Calculated properties

| compound | space group | system | functional | remark | result |
|---|---|---|---|---|---|
| F-terminated monoclinic HfO2(001) (7.6 bridging F/nm²) | - | surface Hf atom (bonded to 4 O and 2 F, and to Cl of the adsorbate; 1.0 Å below the adsorbate-free surface's top heavy atom) beside intact adsorbed ZrCl4, at a coverage of 0.95/nm² | r2SCAN ΔSCF on r2SCAN+rVV10 geometries | its lab check passed, but had no case like this; one of several forms of this termination; the surface is metastable, as it has a lower form; its calibration, in a metal, may not carry over; less sure for a transition metal in a compound | Hf 4f7/2 BE (vs. E_vac of the adsorbate-free surface, one-point calibration to experiment) 22.61 eV |
| zinc selenide | - | Zn-site Pb, spin-polarized, total moment 1 μB at charge state +1 and 0 μB at charge state 0 | DD-r2SCAN | such values missed their lab check | vertical photoluminescence energy for electron capture at charge +1 1.42 eV; vertical defect-to-conduction-band transition energy, initial charge 0 2.07 eV; vertical luminescence energy for valence-band hole capture, initial defect charge 0 0.74 eV; vertical photoionization energy for hole emission from charge state +1 1.38 eV |
| low quartz (silica) | - | pair made of a Cu interstitial and Si-site C, charge 0, C1 symmetry, local vibrational mode: the 2nd highest of 3, mainly a stretch of O-C | r2SCAN | - | fraction of the mode's kinetic energy localized on the defect's C atom 0.47; mode kinetic energy fraction on O at 1.29 Å from the defect's C 0.43; mode kinetic energy fraction on O at 1.28 Å from the defect's C 0.03; angle of the mode eigenvector to the crystallographic c axis at the defect's carbon atom 60 deg |
| cubic yttrium oxide | - | Y-site Ge, Y site in a shell of 6 O, mean radius 2.28 Å, charge states +1 and 0 with net moments of 0 μB and 1 μB respectively | HSE06 + one-dimensional multiphonon theory | one charge is never the lowest (negative U); the carrier changes its orbital on the way; one vibration describes it poorly; from an extrapolated curve; near or past the s-wave limit, so it only shows fast capture; such values missed their lab check badly, and real capture can be far faster | direct MPE electron capture cross section at room temperature (initial charge +1) 2e-13 cm²; direct MPE electron capture cross section at 150 K (initial charge +1) 3.4e-13 cm²; direct MPE electron capture cross section at 450 K (initial charge +1) 1.6e-13 cm²; direct multiphonon electron capture coefficient at room temperature for the defect in charge state +1 3.3e-06 cm³/s; E_σ for electron capture near 300 K, initial charge state q = +1 -0.02 eV |
| bare Mo(110) | - | band of the umbrella of CH3 bonded to Al (one mode per cell) at the reacting site after the step AlMe2(OiPr) → AlMe(OiPr)* + Me*, 1.1 nm² cell | rev-vdW-DF2 | not checked against measurements; the product may have lower forms | out-of-plane IR intensity per cell 5.8 km/mol |
| amorphous In-Ga-Zn-O (In:Ga:Zn = 1:3:6) | - | Ga atom (with a share of the trapped electrons; neighbours O at 1.90, 1.94 and 1.99 Å; nearest metal Zn at 2.47 Å; 1.79 Å from the defect) at an O vacancy holding one H (charge -1; as H on metal; the missing O was bonded to 1 Ga and 3 Zn; nearest metals Zn at 1.7 Å, Ga at 1.8 Å, Zn at 2.1 Å, Zn at 2.1 Å and Ga at 3.4 Å) | HSE06 ΔSCF on r2SCAN geometries | not checked against measurements; a learned potential made the glass; it may ionize in a larger cell; metals trap two of the electrons, and in HSE06 such forms are almost never as stable as charge +1; without the cell's charged background, about 0.2 eV higher per unit of positive charge | Ga 2p binding energy relative to the average for gallium in the defect-free film -0.89 eV |
| dissociation of Ru(CO)4* into Ru(CO)3* and CO* on the Ru(0001) surface precovered with CO at 7.9 nm⁻² | - | surface cell area 1.02 nm² | RPBE//rev-vdW-DF2 | a ligand is bound by another atom than usual; only an estimate, as no saddle converged | forward barrier E_a,fwd, referenced to the adsorbed reactant 0.28 eV |
| amorphous In-Ga-Zn-O (In:Ga:Zn = 2:2:1) | - | metal atom (of those within 4 Å) whose 1s level changes most at interstitial H (charge +1) | LAK ΔSCF on r2SCAN geometries | not checked against measurements; a learned potential made the glass; without the cell's charged background, about 0.2 eV higher per unit of positive charge; some sites include a lasting rearrangement of the glass | ΔBE(Zn 2p) relative to the Zn mean in the defect-free film (max of 11 Zn sites) 0.74 eV |
| bare TiSi2 (001) substrate (C54 phase) | - | C atom (bonded to 3 H and C; 3.2 Å above the adsorbate-free surface's top heavy atom; one of 5 alike) of intact adsorbed W(NtBu)2(NMe2)2, at a coverage of 0.64/nm² | PBEsol ΔSCF on r2SCAN+rVV10 geometries | its lab check passed, but had no case like this; the thin slab distorts; the surface is metastable, as it has a lower form; partly dissociated, with a bond stretched by over 18%; a bond of the surface opens | C 1s BE (vs. E_F, one-point calibration to experiment) 284.45 eV |
| hydroxylated (1-102) surface of α-Al2O3 at OH coverages of 4.1 nm⁻² (terminal) and 4.1 nm⁻² (bridging) | - | band of the O-H stretch of hydrogen-bonded OH bonded to three Al (the 2nd highest in wavenumber of 3 such; one mode per cell) at the reacting site after the step O-H* + SiMe3(NMe2) → O-SiMe3* + HNMe2, cell area 1.2 nm² | r2SCAN+rVV10 | not checked against measurements; the product may have lower forms | out-of-plane IR intensity per cell 79 km/mol |
| amorphous Si3N4 with 4.3 F and 4.3 NH per nm² | - | etch step ClF3(g) → ClF2 (on a further N) + F (on the site's own Si), with none of the surface's bonds parted (the first reaction of ClF3 near the Si-N back bond of (*N)SiF3; once the site has reacted with 2 HF), at a site with one Si that starts bonded to F at 1.57, F at 1.58, F at 1.58 and N at 1.67 Å, 1.16 nm² cell | r2SCAN+rVV10 | one patch of a glass that a learned potential made; one site of one small amorphous model; the surface is metastable, as it has a lower form | scissile F–Cl bond length in the transition structure 2.02 Å |
| amorphous InGaZnO4 with 6.9 OH per nm² | - | band of the antisymmetric W-O stretch of O bonded to Ga and W (mixed with the Ga-O stretch of O bonded to Ga and W; one mode per cell) at the reacting site after the step O-H* + O-WF5* → (O)2WF4* + HF (earlier: WF6 binds at O-H and loses F as HF), 1.2 nm² cell | r2SCAN+rVV10 | one small patch, and a learned potential made the glass; the product may have lower forms | ⟨d⟩ of the stretching bonds 1.815 Å; axial component of the bond's Cartesian interatomic force constant 27.0 eV/Å²; contribution of the assigned motion to the band 76 % |
| ruthenium dioxide | P42/mnm, #136 | cleavage fracture on (001) planes, tetragonal rutile structure, split between adjacent atomic planes spaced 1.55 Å apart, each face exposing both ruthenium and oxygen | r2SCAN | not checked against measurements; alternating moments, which are left out, would lower it | unrelaxed work of separation (both surfaces combined) 5.23 J m⁻²; maximum traction under rigid separation 46.7 GPa; opening displacement at peak traction 0.41 Å; rigid decohesion energy per bond crossing the cleavage plane 1.64 eV |
| monoclinic arsenic triselenide | P21/c, #14 | As-site Pd, 4e position, CN = 3 (Se), average neighbour distance 2.42 Å | DD-RSH-CAM | - | distance between Pd and its nearest neighbor Se in the -2 charge state 2.48 Å; Δr(Pd) from the lattice site, q = -2 0.23 Å; distance between Pd and its nearest neighbor Se in the -3 charge state 2.40 Å; Δr(Pd) from the lattice site, q = -3 1.19 Å |
| pristine Pt(111) surface | - | reaction CoCp(CO)2 → Co(C5H5)(CO)* + CO* (dissociative adsorption), 1.07 nm² surface cell | transition-state theory on rev-vdW-DF2//r2SCAN+rVV10 | r2SCAN+rVV10 missed its lab check on barriers; a structure isn't fully relaxed; its electronic state is in doubt | log10 k (s⁻¹) for barrier crossing from the adsorbed state, 100 °C 8.1; log10 k (s⁻¹) for barrier crossing from the adsorbed state, 200 °C 9.1; log10 k (s⁻¹) for barrier crossing from the adsorbed state, 300 °C 9.8; log10 k (s⁻¹) for barrier crossing from the adsorbed state, 400 °C 10.3 |
| 4H-silicon carbide | - | pair made of Si-site P and Si-site Mg, 4H polytype, charge 0, spin 1/2, on the quasi-cubic site of Si and the quasi-cubic site of Si, about C1 symmetry, nucleus: Mg with 4 C at 2.06 to 2.19 Å, part of the defect, 2.19 Å from the atom with the most spin | HSE06 | the isotropic part lacks core polarization | smallest-magnitude principal value of the ²⁵Mg hyperfine tensor -0.90 MHz; principal value of A(²⁵Mg) with the second-largest magnitude 8.76 MHz; principal value of A(²⁵Mg) with the greatest magnitude 8.78 MHz |